{"formula": "rhombohedral Mg₂NCl", "sg": "R3̄m, No. 166", "xc": "DFT-PBEsol", "remark": "without LO-TO splitting", "highest phonon wavenumber at q = 0 (without LO–TO splitting) [cm-1]": 469}